CdHgZn2S4 (P1) (P1 order with 54% unlike pairs) was studied in DFT-PBE (remark: doubtful: it includes the strain energy of another functional's geometry), where its configurational energy relative to the ordered Cm structure containing 46% unlike pairs equals -20.21 meV atom⁻¹.

In4NPAs2 (P1) (P1 ordering, 58% unlike pairs) was studied in AM05, where its configurational energy relative to the ordered Cm structure containing 46% unlike pairs equals -9.079 meV atom⁻¹.

Within DFT-PBE, InGaAl2Sb4 (P1) (P1 ordering, 50% unlike pairs) is found to have a configurational energy relative to the ordered Cm structure containing 46% unlike pairs of 0.484 meV atom⁻¹.

Ga4PAsSb2 (P1) (P1 order with 54% unlike pairs) was studied in DFT (LDA), where its configurational energy relative to the ordered Cm structure containing 46% unlike pairs equals -22.96 meV atom⁻¹.

Sn4S3Se5 (Cm) (Cm order with 33% unlike pairs) was studied in DFT (LDA) (remark: doubtful: it includes the strain energy of another functional's geometry), where its configurational energy relative to the ordered Cm structure containing 46% unlike pairs equals 2.058 meV atom⁻¹.

ordered AlP0.375As0.625 (Cm) (Cm ordering, 50% unlike pairs) was studied in DFT-r2SCAN (remark: doubtful: it includes the strain energy of another functional's geometry), where its configurational energy relative to the ordered Cm structure containing 46% unlike pairs equals -1.318 meV atom⁻¹.

Hg4S2SeTe (P1) (P1 order with 58% unlike pairs) was studied in HSEsol (remark: doubtful: it includes the strain energy of another functional's geometry), where its configurational energy relative to the ordered Cm structure containing 46% unlike pairs equals -5.059 meV atom⁻¹.